First-principles data

| compound | space group | method | bulk modulus [GPa] |
|---|---|---|---|
| In₂Lu₂SSe₅ | Cm | PET-OMAD-S+D3(BJ) (machine-learned potential) | 43 |